First-principles data

compound & system & method & shortest bond from adsorbate N to surface Ti [Å] & largest change in N-O bond length on adsorption [Å] & largest change in N-N bond length on adsorption [Å] \\
\hline
N2O adsorbed on chlorinated rutile TiO2(110), with 2.6 terminal Cl and 2.6 bridging Cl per nm² & coverage 0.87 per nm², intact & r²SCAN+rVV10 & 2.38 & -0.015 & 0.000 \\